First-principles data

[rev-vdW-DF2] reaction Ir(hfac)(CO)2* → Ir(CO)2* + hfac* on Ir(111) precovered with 4.3 C2H5 per nm², 1.61 nm² cell, hfac: hexafluoroacetylacetonate (remark: the barrier may be too high, as the path starts above the reactants' lowest state): Ir-O distance in the transition state (breaking bond) = 2.49 Å, magnitude of the transition state's imaginary frequency (rigid slab) = 45 cm-1, net Bader charge on the adsorbate in the transition state = -0.68 e, zero-point correction to the forward barrier = -0.04 eV